Simulation summary

LAK on r²SCAN geometries run on orthorhombic MgZnO2 (Pmc2₁) doped with Cl at 1.56% of the O sites, i.e. 6.6×10²⁰ Cl per cm³, ordered alloy, periodic array of neutral dopants, site beside 2 Mg and 2 Zn, at the undoped r2SCAN lattice, site symmetry m, no spin-orbit coupling (remark: not checked against measurements; another form is close in energy, and other methods may prefer it) finished: band velocity relative to the undoped band's (corrected for the array's band folding, at the Fermi surface) = 0.99, spectral weight kept by the unfolded band (at the Fermi surface) = 98 %, share of the band on Cl (at the Fermi surface) = 0.8 %, share of the band on the replaced atom before doping (at the Fermi surface) = 1.0 %